First-principles data

At the a mean-field microkinetic model on rev-vdW-DF2 (worse than guessing on published processes) level, thermal ALD of Ru on Ru(10-15) from Ru(EtCp)2, then HCOOH (doses: 10 Pa for 2 s then 100 Pa for 10 s, with 5 s purges) (remark: this model missed its lab check; every site acts as a step edge in the model; the precursor already loosens a ligand as it lands; the model has no sink for the precursor's carbon, so any that stays limits growth; no growth of Ru; that may be false, as this functional puts deposition too far uphill) shows a net Ru growth per cycle (100 °C) of 0.00 atoms/nm².